DFT results

- an O vacancy holding one H in amorphous In-Ga oxide (In:Ga = 1:2), charge 0, with H bonded to Ga at 1.63 Å, In at 2.06 Å, and 2.64 Å from the nearest O: DFT-r2SCAN (remark: a learned potential made the glass) Bader charge of H -0.47 e
- zinc blende GaAs, rhenium on the gallium site, net magnetization 1 μB (q = +1), 0 μB (q = 0): DFT-r2SCAN generalized coordinate change ΔQ, charge states +1/0 0.96 amu^½ Å, maximum atomic displacement between charge states +1 and 0 0.04 Å
- isolated slab with 2 metal-atom layers built from bulk non-polar Pbcn ZrO2 in the (110) orientation, Miller indices referred to a 5.0 × 5.6 × 5.2 Å cell, clean surface, symmetry-constrained: r2SCAN+rVV10 (remark: the same calculation in HSE06 missed its lab check; the Pbcn crystal isn't quite a minimum; keeps its phase only while its symmetry is held; the k-mesh can miss a band edge) IE from the bulk valence band edge (two-face mean) 6.68 eV
- fragmentation of gaseous MoCl2(CO)3⁺ to MoCl(CO)3⁺ and a neutral Cl atom: ωB97M-V//ωB97X-D3(BJ) (remark: not checked against measurements) dissociation energy at 0 K 3.20 eV
- TiSi2 (Cmcm), nickel on the silicon site, Si 4c site with nearest-neighbor Si at 2.38 Å: DFT-PBEsol (remark: not checked against measurements) defect formation energy relative to the lowest-energy Ni site at the Ti-rich limit where a native defect becomes spontaneous 0.59 eV, defect formation energy relative to the lowest-energy Ni site at the Si-rich limit where a native defect becomes spontaneous 0.96 eV, defect formation energy relative to the lowest-energy Ni site, with chemical potentials halfway between their extremes 0.59 eV
- F/Mo(110) with 7.2 F atoms nm⁻² adsorbed on the originally clean surface, removal of one surface atom as MoF6(g), A = 0.84 nm² per surface cell: rev-vdW-DF2//r2SCAN+rVV10 (remark: not checked against measurements; an upper bound) removal energy of the most easily removed site found, with surface species providing any ligands 8.29 eV
- Si_2O≡Si dangling bond near the interface in Si(001)/SiO2/HfO2, d = 0.5 Å into Si, interface 4: lower Si(001)/SiO2: HISS (remark: one site in one model; the same calculation in HSE06 failed its lab check) U_eff (q = 0) 1.10 eV
- slab model of the orthorhombic Pca21 Hf0.5Zr0.5O2 (111) surface (free-standing, 5 cation layers), polarization along c, alternating Hf and Zr planes, 1 O per 45 Å² cell on each surface replaced by 2 F each: one-shot HSE06 on r2SCAN+rVV10 orbitals and geometries (remark: not checked against measurements) E_rel of the parent crystal (reference: bulk monoclinic P21/c) 66.1 meV per cation, IP − IP_bare (each from the bulk valence band edge and averaged over both faces) 0.87 eV
- gaseous PtO3⁻, doublet, anion of: platinum trioxide: ωB97X-D3(BJ) Hirshfeld charge on Pt 0.47 e, lowest Hirshfeld (stockholder) charge at any one oxygen centre -0.52 e, most positive oxygen Hirshfeld atomic charge -0.42 e, Hirshfeld ρs(Pt) 0.39, lowest Hirshfeld spin population on a single O atom 0.06, highest O Hirshfeld spin population 0.50
- thermal-mode ALD of TaSi2, step 1 Ta(CH3O)5, step 2 SiH3CH3, on the Si-terminated TaSi2(10-12) growth surface, doses: 10 Pa for 2 s then 100 Pa for 10 s, with 5 s purges: a mean-field microkinetic model on r2SCAN+rVV10//rev-vdW-DF2 (worse than guessing on published processes) (remark: this model missed its lab check; growth from the precursor alone may be false; the model has no sink for the precursor's carbon, so any that stays limits growth; saturation is unsure, as dense layers rebuild the surface; no growth of TaSi2, with solid C favoured; that may be false, as this functional puts deposition too far uphill) net Si GPC at 200 °C 0.00 atoms/nm², net Ta GPC at 200 °C 0.00 atoms/nm²
- HfB12 (Fm-3m), crystal structure from r2SCAN: LAK + Boltzmann transport with a constant mean free path (remark: not checked against measurements) [ρ(B) − ρ(0)]/ρ(0) (orbital, B ⊥ J, mean of three axes, Bλ = 100 T nm) 0.27 %, [ρ(B) − ρ(0)]/ρ(0) (orbital, B ⊥ J, mean of three axes, Bλ = 1000 T nm) 12 %, orbital Δρ∥/ρ0 averaged over three axes at Bℓ = 100 T·nm 0.13 %, orbital Δρ∥/ρ0 averaged over three axes at Bℓ = 1000 T·nm 5.4 %
- gaseous SiCpMe3, name: (cyclopentadienyl)trimethylsilane: binary-encounter-Bethe (BEB) theory on Hartree-Fock orbitals with an ωB97M-V threshold (remark: not checked against measurements) total ionization cross section at an incident electron energy of 70 eV 22.8 Å², total ionization cross section at an incident electron energy of 100 eV 22.0 Å², total ionization cross section at an incident electron energy of 200 eV 17.2 Å², total ionization cross section at an incident electron energy of 500 eV 9.99 Å², total ionization cross section at an incident electron energy of 1000 eV 6.02 Å²
- Be2Hf (P6/mmm), crystal structure from r2SCAN: LAK (remark: the lattice has imaginary phonons at 295 K in one or more functionals) resistivity–mean free path product for transport along a, constant-λ approximation 10.0 ×10⁻¹⁶ Ω m², ρλ along the c axis at constant λ 7.25 ×10⁻¹⁶ Ω m², constant-mean-free-path ρλ (harmonic mean over the three principal axes) 8.89 ×10⁻¹⁶ Ω m²
- beta-Si3N4, phosphorus on the silicon site adjacent to boron on the silicon site, charge 0, C1 symmetry, local vibrational mode: the 2nd highest of 6, mostly of atoms other than the defect's P and B, in a phonon gap: DFT-r2SCAN (remark: its lab check passed, but had no case like this) harmonic wavenumber 817 cm^-1, harmonic frequency ω with nitrogen-15 substituted for one nitrogen-14 atom at a distance of 1.69 Å from the defect's phosphorus 800 cm^-1
- zinc-blende InP (F-43m), Cl on P's site, charge +2, atom: In with 3 P at 2.51 Å and 1 Cl at 2.87 Å, 2.9 Å from the defect: PBEsol ΔSCF on r2SCAN geometries (remark: such values missed their lab check, which had only other elements; one k-point can split like atoms by about 0.3 eV) In 3d BE shift vs. pristine crystal 0.92 eV
- dissociative electron attachment to gas-phase Al(NCO) giving NCO⁻ and Al: B2GP-PLYP-D3(BJ)//ωB97X-D3(BJ) (remark: not checked against measurements) thermochemical reaction threshold ΔE(0 K) 1.79 eV